According to LAK on r²SCAN geometries, a Zn atom (bonded to 4 O; 3.76 Å from the defect) at interstitial H (charge -1; as H on metal; nearest metals In at 1.9 Å, In at 2.0 Å, In at 3.6 Å, In at 3.7 Å and In at 3.7 Å) in underdense amorphous InGaZnO$_{4}$ of density 5.53 g/cm³ (remark: such values missed their lab check; a learned potential made the glass; usually not the lowest form at this charge) has a quadrupole coupling C_Q of ⁶⁷Zn of 28.8 MHz.